First-principles data

monoclinic lead cadmium tin selenide (PbCdSn2Se4) (#12) (-1.5% biaxial strain in the (010) plane) was studied in DFT (PBEsol) (remark: without LO-TO splitting), where its maximum zone-center phonon frequency (no LO-TO splitting) equals 154 cm⁻¹.
Within hybrid DFT (HSE06), tetragonal PtNi2Co3 intermetallic (#123) (on the lattice of PtNi2Al3) (remark: doubtful: the run may have ended in a false, metastable or unconverged electronic or spin state; without LO-TO splitting) is found to have a maximum zone-center phonon frequency (no LO-TO splitting) of 254 cm⁻¹.
monoclinic SrTaP2O8 (#12) (-1% biaxial strain in the (001) plane) was studied in PET-OMAD-S (machine-learned potential) (remark: without LO-TO splitting), where its maximum zone-center phonon frequency (no LO-TO splitting) equals 1169 cm⁻¹.
Within PET-OMAD-S (machine-learned potential), InAl5As3Sb3 (P3m1) (-1.5% biaxial strain in the (11-20) plane, other dimensions held) (remark: without LO-TO splitting) is found to have a maximum zone-center phonon frequency (no LO-TO splitting) of 367 cm⁻¹.
Within PET-OMat-S (machine-learned potential), tetragonal Ti2Pt intermetallic (#139) (remark: without LO-TO splitting) is found to have a maximum zone-center phonon frequency (no LO-TO splitting) of 309 cm⁻¹.
tetragonal TaNi6Sn intermetallic (#123) was studied in hybrid DFT (HSE06) (remark: without LO-TO splitting), where its maximum zone-center phonon frequency (no LO-TO splitting) equals 260 cm⁻¹.
Within B1WC, cubic cesium indium bismuth chloride (Cs2InBiCl6) (#225) (remark: without LO-TO splitting) is found to have a maximum zone-center phonon frequency (no LO-TO splitting) of 251 cm⁻¹.
Within hybrid DFT (HSE06), tetragonal MnCoZn4 intermetallic (#123) (remark: doubtful: the run may have ended in a false, metastable or unconverged electronic or spin state; without LO-TO splitting) is found to have a maximum zone-center phonon frequency (no LO-TO splitting) of 205 cm⁻¹.
AuSnSb2 (Cmmm) (at 1 GPa) was studied in hybrid DFT (HSE06) (remark: without LO-TO splitting), where its maximum zone-center phonon frequency (no LO-TO splitting) equals 139 cm⁻¹.
ScGa2 (P6/mmm) was studied in DFT (r2SCAN) (remark: without LO-TO splitting), where its maximum zone-center phonon frequency (no LO-TO splitting) equals 257 cm⁻¹.
Within DFT-LDA, cubic hafnium tin oxide (Hf3SnO8) (#215) (remark: without LO-TO splitting) is found to have a maximum zone-center phonon frequency (no LO-TO splitting) of 723 cm⁻¹.
Within PET-MAD-S 1.6 (machine-learned potential), rhombohedral strontium lead fluoride (SrPbF4) (#166) (remark: without LO-TO splitting) is found to have a maximum zone-center phonon frequency (no LO-TO splitting) of 302 cm⁻¹.
Within hybrid DFT (HSE06), trigonal Hg2Zn4S3Se3 (#156) (-2% uniaxial strain along [0001]) (remark: without LO-TO splitting) is found to have a maximum zone-center phonon frequency (no LO-TO splitting) of 334 cm⁻¹.
Within r2SCAN+D3(BJ), K2NiF4-type Rb2MgF4 (I4/mmm) (remark: without LO-TO splitting) is found to have a maximum zone-center phonon frequency (no LO-TO splitting) of 432 cm⁻¹.
Within MACE-MPA-0 (machine-learned potential), hexagonal hafnium tantalum aluminum carbide (HfTaAlC) (#187) (remark: without LO-TO splitting) is found to have a maximum zone-center phonon frequency (no LO-TO splitting) of 498 cm⁻¹.
Within MACE-MPA-0 (machine-learned potential), hexagonal BaNiIn intermetallic (#194) (remark: without LO-TO splitting) is found to have a maximum zone-center phonon frequency (no LO-TO splitting) of 174 cm⁻¹.